Computed values

crystal  system  functional  remark  computed mean energy of the third-lowest minority-spin impurity band in the gap (above the valence band edge) [eV]  computed bottom of the third-lowest minority-spin impurity band in the gap (above the valence band edge) [eV]  computed top of the third-lowest minority-spin impurity band in the gap (above the valence band edge) [eV]  filling of the third-lowest minority-spin impurity band in the gap [%]  share on Mn of the third-lowest minority-spin impurity band in the gap [%]  share on Mn's neighbors of the third-lowest minority-spin impurity band in the gap [%]
4H-SiC (P63mc) with Mn on 6.25% of the C sites (3.0×10²¹ cm⁻³)  periodic array of neutral dopants, site beside 4 Si (hexagonal), at the undoped r2SCAN lattice, site symmetry m, no spin-orbit coupling  TASK on r2SCAN geometries  not checked against measurements; another form is close in energy, and other methods may prefer it  1.32  1.05  1.58  100  63  16